rutile-type tungsten dioxide, under biaxial strain of -0.5% in the (100) plane by DFT-r2SCAN → density of states within about 0.2 eV of the Fermi level 0.289 states/eV per atom, energy relative to the unstrained cell 0.734 meV/atom, mean in-plane stress, positive in tension -1.938 GPa
LiYbAu2P2 [P-3m1], on the lattice of LiYbCu2P2 by DFT-PBEsol → density of states within about 0.2 eV of the Fermi level 0.531 states/eV per atom, shear modulus (Hill average) 36.28 GPa, Young's modulus (Hill average) 102.0 GPa, elastic constant C11 318.9 GPa, elastic constant C12 163.2 GPa, elastic constant C13 129.0 GPa
W3Mo2Ru5 [P4/mmm] by DFT-HSE06 → density of states within about 0.2 eV of the Fermi level 0.848 states/eV per atom
UCo5Si3 [P4/mmm] by DFT-r2SCAN → density of states within about 0.2 eV of the Fermi level 0.645 states/eV per atom, spin polarisation near the Fermi level 47.85 %, largest spin moment on one atom 1.889 μB
BaNiGe2 [Cmcm], on the lattice of CaNiGe2 by DFT-r2SCAN → density of states within about 0.2 eV of the Fermi level 0.526 states/eV per atom, shear modulus (Hill average) 59.22 GPa, Young's modulus (Hill average) 156.2 GPa, Poisson's ratio (Hill average) 0.319, longitudinal speed of sound in a polycrystal 5.346 km/s, transverse speed of sound in a polycrystal 2.759 km/s
hafnium silicide (Hf8Si) [#139] by DFT-PBEsol → density of states within about 0.2 eV of the Fermi level 0.863 states/eV per atom, shear modulus (Hill average) 50.41 GPa, Young's modulus (Hill average) 132.4 GPa, elastic constant C11 183.1 GPa, elastic constant C12 80.87 GPa, elastic constant C13 93.85 GPa
yttrium nickel silicide (Y2Ni5Si2) [#123] by DFT-HSE06 → density of states within about 0.2 eV of the Fermi level 0.349 states/eV per atom, shear modulus (Hill average) 52.22 GPa, Young's modulus (Hill average) 138.2 GPa, elastic constant C11 183.8 GPa, elastic constant C12 86.79 GPa, elastic constant C13 115.2 GPa
Ba-Ru-Pd-Zn compound Ba2RuPdZn [#44], in the Ca2RuPdZn lattice by DFT-r2SCAN → density of states within about 0.2 eV of the Fermi level 0.308 states/eV per atom
tantalum tungsten germanide (Ta2WGe2) [#127], under biaxial strain of -3% in the (001) plane by LDA (VWN) → density of states within about 0.2 eV of the Fermi level 0.560 states/eV per atom
Ca-Cu-In compound CaCu4In [#216] by WC → density of states within about 0.2 eV of the Fermi level 0.460 states/eV per atom
Mn-Fe-Pt-Ga compound MnFePt4Ga2 [#123] by DFT-HSE06 → density of states within about 0.2 eV of the Fermi level 0.198 states/eV per atom, spin polarisation near the Fermi level -32.13 %, largest spin moment on one atom 4.254 μB
lanthanum oxide (La4O3) [#139], under biaxial strain of +1% in the (001) plane by DFT-HSE06 → density of states within about 0.2 eV of the Fermi level 0.511 states/eV per atom
iron disilicide (FeSi2) [#225] by rSCAN → density of states within about 0.2 eV of the Fermi level 0.853 states/eV per atom, mean Fermi velocity 4.238 10⁵ m/s
Re2NbS4Se2 [#156] by rev-vdW-DF2 → density of states within about 0.2 eV of the Fermi level 0.776 states/eV per atom
Co-Al compound Co5Al3 [#65] by v2-sregTM → density of states within about 0.2 eV of the Fermi level 0.590 states/eV per atom, spin polarisation near the Fermi level -25.43 %, largest spin moment on one atom 1.958 μB
Hf4Si2GeZn [P-6m2] by DFT-PBEsol → density of states within about 0.2 eV of the Fermi level 0.518 states/eV per atom
calcium zinc arsenide (Ca3Zn2As4) [#12] by WC → density of states within about 0.2 eV of the Fermi level 0.135 states/eV per atom
U-Co-Ga compound UCoGa [#189], under biaxial strain of +2.4% in the (0001) plane by DFT-r2SCAN (remark: doubtful) → density of states within about 0.2 eV of the Fermi level 0.653 states/eV per atom, spin polarisation near the Fermi level 2.06 %, largest spin moment on one atom 1.842 μB, energy relative to the unstrained cell 8.850 meV/atom, mean in-plane stress, positive in tension 3.600 GPa
Pd-Ni-Sn compound Pd6NiSn [#123], in the Pd6NiGa lattice by DFT-r2SCAN → density of states within about 0.2 eV of the Fermi level 1.142 states/eV per atom
Cr2AlC [R3m] by PBEsol+SOC → density of states within about 0.2 eV of the Fermi level 0.857 states/eV per atom
Ni2Se3 [R-3], -1.5% biaxial strain in the (0001) plane, other dimensions held by DFT-r2SCAN → density of states within about 0.2 eV of the Fermi level 0.580 states/eV per atom, energy relative to the unstrained cell 6.142 meV/atom, mean in-plane stress, positive in tension -3.650 GPa
Ta-Mo compound Ta5Mo [#164] by DFT-r2SCAN → density of states within about 0.2 eV of the Fermi level 1.090 states/eV per atom
InPS2 [#166] by DFT-PBEsol → density of states within about 0.2 eV of the Fermi level 0.229 states/eV per atom, mean Fermi velocity 6.842 10⁵ m/s
palladium indium tin antimonide (Pd4InSn2Sb) [#139] by vdW-DF2 (remark: doubtful) → density of states within about 0.2 eV of the Fermi level 0.620 states/eV per atom